Computed values

Formula	Symmetry	System	Method	Remark	Result
clean Pt(111)	-	ordered monolayer of the sulfonic acid C10H5F17O3S (R-SO3H → RSO3* + ½ H2, R = 1H,1H,2H,2H-perfluorodecyl), molecular coverage 3.75 nm⁻², 1 per periodic cell	BEEF-vdW on rev-vdW-DF2 geometries	not checked against measurements	work function of the surface without the monolayer 5.92 eV
(111) face of silicon capped with hydrogen atoms	-	reaction GaCH3(g) + H* → GaH(CH3)* (insertion in a surface bond) at a surface Si atom, 1.15 nm² surface cell	r²SCAN+rVV10	not checked against measurements	surface reaction barrier from the adsorbed reactant, E_act 0.46 eV; apparent barrier referenced to separated reactants 0.12 eV; activation energy of the reverse reaction 1.44 eV; overall barrier height, largest energy difference between any state and a later, higher one 0.46 eV
unmodified AlN (10-10) surface	-	ordered monolayer of the phosphonic acid C11H25O3P (R-PO(OH)2 → RPO3H* + H*, R = undecyl, H* on a surface anion), molecular coverage 4.32 nm⁻², 2 per periodic cell	rev-vdW-DF2	not checked against measurements; protons moved, so the layer isn't quite the equation's product; the molecules pull a cation off the surface, and may etch it	energy change per molecule on reaction of the gas with the uncoated surface (negative if energy is released) -6.42 eV; SAM formation energy per area vs the unfunctionalized surface and gas-phase precursor (favorable when negative) -27.7 eV/nm²
bare W(110)	-	ordered monolayer of the carboxylic acid C13H23F3O2 (R-COOH → RCOO* + ½ H2, R = 12,12,12-trifluorododecyl), 3.54 molecules per nm², 1 per cell	rev-vdW-DF2	a carboxylate has bent over, and binds through its carbon too	total number of gauche linkages in the tails 0 per cell; average number of molecule–surface bonds 6 per molecule; mean d(O_mol–W_surf) 2.18 Å; mean d(C_mol–W_surf) 2.47 Å
oxygen vacancy (V_O) close to the interface between amorphous Y2O3 and amorphous SiO2	-	4.3 Å from interface 1 in a-SiO2, coordinated by 2 Si	HISS	one site in one model; a metastable level in HSE06; not converged with the cell's size; the same calculation in HSE06 missed its lab check	+2/+1 trap level above the valence band edge of amorphous Y2O3 3.21 eV
entrance-channel complex of the gas-phase SiF3OH + H2O → SiF2(OH)2 + HF protolysis	-	spin singlet	ωB97X-D3(BJ)	-	d(H–F) for the bond formed by the reaction 3.74 Å; MBO of the H–F bond that forms in the reaction 0.00
the reaction HCOOH* → COOH* + H* on Ru(0001) precovered with 1.9 (Cp) per nm²	-	1.59 nm² cell	optB88-vdW//rev-vdW-DF2	not checked against measurements	ΔE_rxn (species adsorbed separately) -0.80 eV
4H-silicon carbide	-	substitutional vanadium impurity at the silicon site next to a substitutional arsenic impurity at the silicon site, 4H polytype, charge 0, spin 1, on the hexagonal site of Si and the quasi-cubic site of Si, about Cs symmetry, nucleus: As with 4 C at 1.89 to 1.94 Å, part of the defect, 3.17 Å from the atom with the most spin	PBEsol on HSE06 geometries	-	quadrupole coupling constant e²qQ/h of ⁷⁵As -25.0 MHz; spin density integrated over the atom's Voronoi cell 0.021 electrons
MoCl4/Si-terminated Mo3Si(110) with an I precoverage of 5.9 nm⁻²	-	surface cell area 1.35 nm²	rev-vdW-DF2	a rough estimate, and no saddle	E_pen through the adlayer (relative to the gas phase) 0.48 eV
β-Si3N4	P63/m	vacancy of Si next to interstitial H, net spin 0 μB at charge -1 and 1 μB at charge -2, in a metastable form at charge -2	DD-r²SCAN + one-dimensional multiphonon theory with HSE06 coupling	a lower electronic state was found; one charge is never the lowest (negative U); one vibration describes it poorly; near or past the s-wave limit, so it only shows fast capture; such values missed their lab check badly, and real capture can be far faster	direct multiphonon-emission cross section for valence-band hole capture at room temperature, q = -2 6.1e-14 cm²
normal Si-O bond at the orthorhombic Hf0.5Zr0.5O2(100)/amorphous SiO2 interface	-	0.1 Å into the amorphous SiO2 from interface 2, total charge 0, reaction: among the atoms of Si-O + H2, a step that breaks Si-O and H-H and forms Zr-O, Si-H and O-H	r2SCAN meta-GGA	one path at one site in one model; not checked against measurements	initial-state energy relative to the isolated neutral site and gas-phase H2 -0.05 eV; final-state energy relative to the isolated neutral site and gas-phase H2 1.83 eV
the gas-phase protolysis ScCp2Cl + HCl → ScCpCl2 + CpH	-	-	ωB97M-V//ωB97X-D3(BJ)	this method missed its lab check on activation energies	H(TS) − H(separated reactants) at 298 K on the singlet (S = 0) surface 12.1 kJ mol⁻¹
the reactant complex of the gas-phase protolysis Sc(CH3O)Cl2 + CH3OH → Sc(CH3O)2Cl + HCl	-	singlet	ωB97X-D3(BJ)	-	d(H–Cl) for the bond formed by the reaction 2.90 Å; MBO of the H–Cl bond that forms in the reaction 0.00
monoclinic HfO2	P21/c	interstitial Fe, net spin 3 μB at charge +3 and 4 μB at charge +2	HISS	a lower electronic state was found; such values missed their lab check	full width at half maximum of the emission band at 0 K for electron capture at charge +3 0.70 eV
α-cristobalite SiO2(101) with a single-silanol density of 4.9 nm⁻²	-	band of the Si-O stretch of OH bonded to Hf and Si (one mode per cell) at the reacting site after the step O-H* + HfI4 → O-HfI3* + HI, cell area 1.6 nm²	GGA-PBEsol	not checked against measurements; the product may have lower forms; less sure, as it couples to atoms that were held	out-of-plane IR intensity per cell 36 km/mol
α-Al2O3(0001), hydroxylated, 15.3 bridging OH groups/nm²	-	reaction O-AlH2(NEtMe2)* + H2O → O-AlH(OH)(NEtMe2)* + H2 (co-reactant's ligand exchange; following O-H* + AlH3(NEtMe2) → O-AlH2(NEtMe2)* + H2; the grafted Al is bonded to one O and one OH of the surface), 1.37 nm² surface cell	ωB97M-V//r²SCAN+rVV10	not checked against measurements; other bonds change too	net reaction energy including product desorption, from separated reactants to separated products -1.28 eV; energy of reaction from isolated reactants to adsorbed products, before any product desorbs -1.38 eV; product desorption energy 0.10 eV
reaction Ni(dmap)2* → Ni(dmap)* + dmap* on Ni/Si-terminated NiSi(010) (axes b < a < c)	-	dmap: 1-dimethylamino-2-propoxide	optB88-vdW//rev-vdW-DF2	the same calculation in rev-vdW-DF2 missed its lab check	activation barrier relative to the adsorbed reactant 0.05 eV; transition-state energy referenced to the vapor-phase reactant -3.76 eV
cubic indium arsenide	No. 216	substitutional Mn on the In site at the (111) intrinsic stacking fault, -1 charge state, referenced to the corresponding bulk site on the energetically favored side of the polar fault	PBEsol on rescaled r²SCAN geometries (VASP)	not checked against measurements; uncertain by about 0.005 eV from the potential step across the fault	site energy at 0.4 Å from the fault center toward the cation face (hexagonal stacking) 0.020 eV; relative energy of the site in a hexagonally stacked layer 3.1 Å from the fault centre towards the anion-terminated face 0.001 eV
reaction Al(N(CH3)2)2(iPr-amd)* → Al(N(CH3)2)2* + iPr-amd* on Al/Cu-terminated η2-CuAl(001) (axes b < c < a)	-	iPr-amd: N,N'-diisopropylacetamidinate	rev-vdW-DF2	this method missed its lab check; DFT didn't follow the whole path	activation barrier relative to the adsorbed reactant 1.24 eV; transition-state energy referenced to the vapor-phase reactant -1.34 eV
gallium zinc oxide (amorphous, 5 Ga per 1 Zn)	-	O atom (of a hydroxyl; neighbours Zn at 1.98 Å (which has 5 O), Ga at 2.11 Å (5 O), Ga at 2.18 Å (5 O); H at 0.969 Å; 0.97 Å from the defect) at interstitial H (charge +1; as a hydroxyl; nearest metals Ga at 2.4 Å, Zn at 2.4 Å, Ga at 2.6 Å, Ga at 3.1 Å and Ga at 3.2 Å), broadened by 1 eV, energy scale aligned to the experimental peak of ZnO	r²SCAN with half a core hole	such values missed their lab check; a learned potential made the glass	O K-edge absorption onset at a cross section of 0.25 Mb 534.14 eV; spectral centroid Ec of the oxygen K-edge absorption in the range 528 to 548 eV 540.41 eV; photon energy of the 1st of 2 absorption maxima at the oxygen K edge 536.6 eV; O K-edge XAS peak position (peak 2 of 2) 542.7 eV
gas-phase dissociative attachment (e + SnCl4(NH3) → NH3 + SnCl4⁻)	-	-	CCSD(T)//ωB97X-D3(BJ)	not checked against measurements	0 K thermochemical limit for the reaction -1.75 eV
the gas-phase protolysis TaBr5 + PH3 → Ta(PH2)Br4 + HBr	-	-	transition-state theory with Eckart tunneling on CCSD(T)//ωB97X-D3(BJ)	the same calculation in ωB97M-V missed its lab check on rates; its basis overbinds saddles with such heavy atoms, so the barrier is probably too low	log10 of the bimolecular rate constant in cm³/(molecule·s) at 100 °C (high-pressure limit) -25.6; log10 of the bimolecular rate constant in cm³/(molecule·s) at 200 °C (high-pressure limit) -23.0; log10 of the bimolecular rate constant in cm³/(molecule·s) at 300 °C (high-pressure limit) -21.3; log10 of the bimolecular rate constant in cm³/(molecule·s) at 400 °C (high-pressure limit) -20.1
germanium-I	-	Co(Ge) defect, at the measured lattice, charge -1, spin 1, about C3v symmetry, nucleus: Ge with 1 Co at 2.36 Å and 3 Ge at 2.43 to 2.47 Å, 2.36 Å from the atom with the most spin, mean of 3 alike	r²SCAN on HSE06 geometries	sensitive to the k-mesh	spin density integrated over the atom's Voronoi cell 0.024 electrons
monolayer of MoS2, then modified (added F: 2.9 per nm²)	-	recoil ejection of F from the surface, kick along the outward normal to the F atom, which has 1 F-Mo bond to the surface and is outermost, 1.40 nm² cell at 0 K, one trajectory after a recoil of 5.591 eV	r²SCAN molecular dynamics	-	ΔPE at 7.44 fs 1.27 eV; ΔPE at 16.35 fs 2.76 eV; ΔPE at 27.52 fs 3.67 eV; ΔPE at 41.04 fs 4.01 eV; ΔPE at 56.3 fs 4.06 eV